Simulation summary

vdW-DF3-opt1 gives the (110) face of Ba1 Zn1 [Pm-3m] (11.3 Å thick film) a work function of 2.74 eV.
HSE03 gives the (100) face of Ca2 Ni2 Zn1 [Immm] (8.2 Å thick film) a work function of 3.03 eV.
PBEsol predicts that the (001) face of Nb1 Pt8 [I4/mmm] (7.8 Å thick film) has a work function of 5.35 eV.
SCAN+rVV10 gives the (110) face of Ag1 La2 Mg4 Pt1 [Amm2] (5.8 Å thick film) a work function of 3.51 eV.
r2SCAN+D3(BJ) gives As at the S position in a sheet of Hf1 S3 Se3 Zr2 (1 out of 12) (remark: doubtful) a work function of 6.31 eV.
PBEsol predicts that the (100) surface of LuFe4Ge2 [P42/mnm] (10.5 Å film) has a work function of 4.59 eV.
r2SCAN predicts that the (10-10) face of Ru4 Sc1 Zr3 [R-3m] (6.6 Å thick film) has a work function of 3.46 eV.
rev-vdW-DF2 predicts that the (110) face of Ag1 Pd1 Zr1 [I4mm] (12.3 Å thick film) has a work function of 4.46 eV.
vdW-DF-C09 gives the (100) face of Hf1 La1 N3 Nb1 [P2<sub>1</sub>/m] (16.7 Å thick film) a work function of 2.73 eV.
r2SCAN+D3(BJ) gives the (0001) face of Ca3 Sn1 [P6<sub>3</sub>/m] (11.0 Å thick film) a work function of 3.07 eV.
vdW-DF2 gives Cl at the S position (3-fold site) in a sheet of S3 Zr1 (16.7% Cl doping) (remark: doubtful: the k-mesh, or the interpolation on it, may be too coarse) a work function of 5.40 eV.
HISS predicts that the (10-10) face of NiAs-type CoS (14.3 Å thick film) has a work function of 5.27 eV. Measurements on CoS (P63/mmc) find a work function of 4.21 eV (powder, UPS).
r2SCAN gives the (100) face of C1 N1 O2 Sc4 [I4/mmm] (11.2 Å thick film) (remark: doubtful) a work function of 2.26 eV.
BEEF-vdW predicts that a film with its surfaces parallel to the (110) planes of Hf1 Ir1 Sn1 (~9 Å thick, outermost Ir replaced by Co) has a work function of 4.01 eV.
r2SCAN predicts that the (111) surface of VRu3 [Pm-3m] (8.7 Å film) has a work function of 4.72 eV.
PBEsol gives a (010) film of Ba2Ag2Sn (about 13 Å thick (on the ordered crystal's own axes), with Cu for the outermost Ag) a work function of 2.79 eV.
rVV10 predicts that a 2D sheet of Mn1 Ru1 Se2 [P-4m2] (3-layer) has a work function of 4.37 eV.
PBEsol+SOC gives the (110) face of Al1 Cu1 Mn1 Pt1 [F-43m] (4.2 Å thick film) a work function of 4.47 eV.
PBEsol gives the (110) face of Al5 Co1 Rh4 [P4/mmm] (8.3 Å thick film) a work function of 4.94 eV.
PBEsol gives a 2D sheet of Mn2 S6 Ta1 a work function of 5.50 eV.
r2SCAN+SOC gives the (100) face of P2 Ru2 Sc1 [I4/mmm] (6.0 Å thick film) a work function of 4.50 eV.
HSE06 gives the (010) face of Na1 Ni1 O2 [P2<sub>1</sub>/c] (7.5 Å thick film) a work function of 4.06 eV.
HSE06 predicts that a (0001) film of MgFe6Ge4 (about 13 Å thick (on the ordered crystal's own axes), with Sn for the outermost Ge) (remark: doubtful) has a work function of 4.47 eV.
HISS predicts that the (100) surface of Hf3Al2 [P42/mnm] (3.7 Å film) has a work function of 3.99 eV.
PBEsol predicts that a neutral S vacancy (site 1 of 3) in a sheet of Hf2S3Te (36-atom cell) (remark: doubtful) has a work function of 4.72 eV.
r2SCAN gives the (100) face of Al1 Ti2 [Pnma] (10.2 Å thick film) a work function of 3.73 eV.
PBEsol+D3 predicts that a sheet of ZnSnO3 [R3m] (3 layers) (remark: doubtful) has a work function of 5.36 eV.
HISS gives the (010) face of Mg2 Ni1 Rh1 Sb2 [Ibam] (12.4 Å thick film) a work function of 4.12 eV.
PBEsol gives the (110) face of Cu7 Rh3 [C2/m] (3.5 Å thick film) a work function of 4.90 eV.
rMS-RPBEl gives the (001) face of Cu1 Pt2 [Cmcm] (5.8 Å thick film) a work function of 5.28 eV.
PBEsol gives the (100) face of Ca1 La4 Te5 [I4/mmm] (9.0 Å thick film) a work function of 2.90 eV.
r2SCAN+D3(BJ)-ATM predicts that the (11-20) face of Al2 Mg1 Pt4 Y1 [R-3m] (10.7 Å thick film) has a work function of 4.35 eV.